First-principles data

When the dissociation of gaseous CF2Cl2⁺ into CFCl2 and F⁺ is calculated with ωB97M-V//ωB97X-D3(BJ) (remark: not checked against measurements), the dissociation energy at 0 K is 10.78 eV.

When the reaction MoF6 → MoF5* + F* at a full inhibitor layer of 3-hexyne (bound by hexyne → C6H9* + ½ H2; 3.4 per nm²) on bare W(110) (1.48 nm² cell) is calculated with rev-vdW-DF2//r2SCAN+rVV10 (remark: not checked against measurements; a product has no bond to the surface, and might desorb), the reaction energy (from the separated reactants to the adsorbed products) is -1.03 eV.

When gaseous YCp2 (name: bis(cyclopentadienyl)yttrium) is calculated with ωB97M-V without VV10//ωB97X-D3(BJ) (remark: not checked against measurements), the mean static electronic polarizability is 31.8 Å³.

We ran rev-vdW-DF2 on subsurface interstitial O under the Ni-terminated δ-Ni2Si(100) surface (axes b < a < c, the most weakly bound atom of an adsorbed layer of 9.6 O atoms/nm² (5 per cell), with the others left on the surface, most stable site up to 2.15 Å deep) (remark: a host atom moved far off its site; metastable, as a structure with a displaced host atom lies lower) and found that its vibrational frequency of O in the fixed host (lowest of three modes) is 261 cm⁻¹, its vibrational frequency of O in the fixed host (middle of three modes) is 472 cm⁻¹ and its vibrational frequency of O in the fixed host (highest of three modes) is 651 cm⁻¹.

We ran rev-vdW-DF2 on r2SCAN+rVV10 geometries on one Ne atom in amorphous TiO2 (at one cell's bottleneck, in a ring of 5 Ti and 5 O atoms, centred 1.79 Å from the nearest atom of the undisturbed glass, closest contact Ne to O 2.18 Å) (remark: not checked against measurements; a learned potential made the glass) and found that its barrier to permeation (highest point of the easiest path through the glass, relative to the free gas) is 2.14 eV and its barrier to diffusion (highest point of the easiest path through the glass, relative to the lowest site) is 1.74 eV.

When zinc blende GaN with Mg on 12.5% of the cation sites and Zr on 12.5% of the cation sites (stress-free, one quasi-random Ga36Mg6Zr6N48 cell) is calculated with r2SCAN+rVV10, the effective coordination number of N is 3.9 and the mean bond length of N is 1.977 Å.

We ran PBEsol (partly with r2SCAN force constants) + T-matrix on a Mn atom occupying a C lattice site in β-SiC (q = +2, 3 unpaired spins, Mn relaxed into an interstitial-vacancy-like geometry) (remark: not checked against measurements; the defect's scattering is probably a little low; a weak resonance can come from the cell's size; leaves out scattering by the defect's spin or reorientation; from a small supercell, whose images affect the defect strongly) and found that its resonant phonon-scattering frequency is 3.6 THz.

We ran r2SCAN with HSE06 band edges on a P atom occupying a F lattice site in fluorite CaF2 (chemical potentials referenced to the elemental phases) (remark: not checked against measurements) and found that its formation energy with Fermi level in mid gap is 10.21 eV and its most stable charge with Fermi level in mid gap is 1 e.

We ran PBE0-D3(BJ)//ωB97X-D3(BJ) on the gas-phase EI fragmentation pathway Rh(SiH3)(CO)3 + e⁻ → [Rh(SiH3)(CO)2]⁺ + CO + 2e⁻ (remark: not checked against measurements) and found that its thermochemical threshold energy at 0 K is 9.34 eV.

When the reaction GeH3* + H* → GeH2* + H2(g) (elimination from an adsorbed fragment; the group's H leaves with the other site's H) at neighbouring atoms of two dimers in one row (Si-GeH3 and Si-H) on otherwise hydrogen-terminated Si(001) 2x1 surface (2.36 nm² supercell) is calculated with ωB97M-V//r2SCAN+rVV10 with a CCSD(T) cluster correction (remark: not checked against measurements), the activation barrier is 3.18 eV and the reverse barrier (from the adsorbed products) is 2.01 eV.

When the surface reaction SiF4_ads → SiF3_ads + F_ads on Ir(211) with 16.4 × 10¹⁴ cm⁻² of preadsorbed Si (supercell area of 1.09 nm²) is calculated with optB88-vdW//rev-vdW-DF2 (remark: the same calculation in rev-vdW-DF2 missed its lab check on clean surfaces' barriers; the layer is metastable), the energy of the transition state relative to the gas-phase reactant is 0.41 eV and the energy of the transition state less that on the clean surface, both relative to the gas is -0.01 eV.

When the gas-phase reaction MgCp2 + NH3 → MgCp(NH2) + CpH is calculated with ωB97M(2)//PBE0-D3(BJ) (remark: not checked against measurements; the saddle lies below the separated products; the barrier from the reactants' complex may be much higher), the activation enthalpy at 298 K (one step, from separated reactants) is 83.0 kJ/mol.